Simulation summary

GFN1-xTB (tight binding) run on orthorhombic W₂SSe₃ in Pmn2₁ finished: theoretical bandgap energy = 1.45 eV
GFN1-xTB (tight binding) run on CuAu-ordered AlGaAs₂ finished: relative energy vs. the Cm polymorph = -12.38 meV per atom